DFT results

## dried amorphous SiO2 surface with strained, exposed Si and a free OH density of 1.4 nm⁻², C atom (bonded to H, C and N; one of 2 alike) of intact adsorbed imidazole, coverage 0.69 per nm²
r2SCAN+rVV10 results
remark: one small patch, and a learned potential made the glass; the surface is metastable, as it has a lower form
C–H bond length: 1.08 Å
length of the C–C bond: 1.36 Å
C–N bond length: 1.38 Å
height h above the top non-H atom of the adsorbate-free slab: 0.8 Å